Computed values

Na2BeSiSe4 (Pc), (011) surface by r²SCAN -> E_surf 0.28 J m⁻²